{"formula": "YHf3", "sg": "Pm-3m", "xc": "r²SCAN", "remark": "the magnetic order is undecided", "largest local moment [μ_B]": 0.12, "magnetization [T]": 0.08, "abs((N_↑ − N_↓)/(N_↑ + N_↓)) at E_F [%]": 13, "energy change from FM to the most stable non-FM ordering [meV per magnetic atom]": 1}